A neutral As monovacancy in AuGeAs₂ (No. 122) (32-atom cell, from the pure elements) was studied in r2SCAN+rVV10, where its ΔE_f equals 1.5 eV.

Within optB88-vdW, a neutral Mg-on-Rh antisite in MgZrRhIn (No. 216) (32-atom cell, from the pure elements) (remark: doubtful: it includes the strain energy of another functional's geometry) is found to have a ΔE_f of 3.4 eV.

Within DFT (r2SCAN), a neutral Al-on-P antisite (site 4 of 6) in AlB₂P₃ (No. 156) (36-atom cell, from the pure elements) is found to have a ΔE_f of 2.5 eV.

Within DFT (r2SCAN), a neutral Ag monovacancy in Pt₅Ag (No. 123) (24-atom cell, Pt-rich) (remark: doubtful) is found to have a ΔE_f of 1.4 eV.

A neutral As vacancy in RbK2Cu3As2 (R-3m) (32-atom cell, from the pure elements) was studied in DFT (PBEsol), where its ΔE_f equals 3.0 eV.

A neutral Si-on-C antisite (next to 2 C) in silicon carbide (No. 38) (48-atom cell, C-rich) was studied in r2SCAN+rVV10, where its ΔE_f equals -0.5 eV.

A neutral O monovacancy (site 2 of 2) in perovskite scandium chromite (40-atom cell, from the pure elements) was studied in hybrid DFT (HSE06) (remark: not the ground state; doubtful: it includes the strain energy of another functional's geometry), where its ΔE_f equals 5.7 eV.

Within DFT (PBEsol), a neutral Fe monovacancy (next to 2 Fe, 2 Mn and 8 Ni) in Mn₂Fe₄PdNi₅ (No. 10) (24-atom cell, from the pure elements) is found to have a ΔE_f of 1.8 eV.

The neutral F interstitial in Ga₅AlN₆ (No. 25) (48-atom cell, from the pure elements) was studied in DFT-LDA (remark: doubtful: it includes the strain energy of another functional's geometry), where its ΔE_f equals 0.5 eV.

Within hybrid DFT (HSE06), the neutral Se self-interstitial in K₂PbHfSe₄ (No. 10) (32-atom cell, from the pure elements) (remark: doubtful: it includes the strain energy of another functional's geometry) is found to have a ΔE_f of 0.8 eV.

A neutral vanadium-on-Ta antisite in TaVAl (No. 74) (36-atom cell, from the pure elements) was studied in PET-OMat-S (machine-learned potential), where its ΔE_f equals 0.7 eV.

Within DFT (r2SCAN), a neutral Ge vacancy (7-fold site) in Na5GaGe2 (P21/m) (32-atom cell, from the pure elements) (remark: doubtful: a label or description may not fit the structure that was computed) is found to have a ΔE_f of 1.7 eV.

A neutral Pd monovacancy (11-fold site) in Pd₅AuAs (No. 123) (28-atom cell, from the pure elements) was studied in hybrid DFT (HSE06) (remark: doubtful: it includes the strain energy of another functional's geometry), where its ΔE_f equals 1.4 eV.

Within MACE-MPA-0+D3(BJ) (machine-learned potential), a neutral Cd monovacancy (site 7 of 7) in Cd₇S₃SeTe₃ (No. 160) (42-atom cell, from the pure elements) is found to have a ΔE_f of 2.7 eV.

Within DFT (PBEsol), a neutral Hf monovacancy in HfNbRh₆ (No. 123) (32-atom cell, from the pure elements) is found to have a ΔE_f of 5.7 eV.

A neutral Se monovacancy (next to 3 Sn) in SnZnSe₂ (No. 186) (32-atom cell, from the pure elements) was studied in HSE06+D3(BJ) (remark: doubtful: it includes the strain energy of another functional's geometry), where its ΔE_f equals 1.9 eV.